formula	space group	system	method	calculated energy gap [eV]
Hf2NiCu3Al2	P3m1	(11-20) surface, 8.3 Å film	r2SCAN+rVV10	0.00